Simulation summary

formula & system & functional & remark & Li Bader charge [e] & total spin moment M$_{tot}$ [Bohr magnetons] \\
\hline
Li dissolved interstitially in amorphous silicon nitride SiN:H with 20% H & charge state q = +1, lowest-energy site per supercell, averaged over supercells & DFT-r2SCAN & the glass is a bond-switching model & 0.90 & 0 \\